First-principles data

Formula; Space group; System; Method; Result
ZnFe2(SeO3)4; Pc, monoclinic; (010) surface plane, terminated by 2 O, with Se beneath; r2SCAN+U; "ESS − EV (filled surface states) 0.69 eV; mean in-plane tensile surface stress 0.1 N/m"
BaLaAuTeSe2; Cmcm; Y on Ba's site; r2SCAN+rVV10 with HSE06 band edges; "zero-phonon line (ZPL) for hole capture at q = -1 0.94 eV; reorganisation energy λ for hole capture by a centre of charge -1 0.44 eV; average phonon energy ⟨ħω⟩ for hole trapping at a defect of charge -1 13 meV; classical barrier for nonradiative hole capture in charge state -1 0.14 eV; Eem (radiative h⁺ capture, initial charge -1) 0.50 eV; free-to-bound emission linewidth at room temperature (hole capture in charge state -1) 0.36 eV"
ScZr2; Cmcm; (001) surface, ending in ScZr2 over ScZr2; r2SCAN; mean in-plane tensile surface stress 1.3 N/m
Mg3GeN; Pm-3m, cubic; (110) surface plane, terminated by a half layer of Mg, with MgGeN beneath; r2SCAN; surface energy γ 1.20 J/m2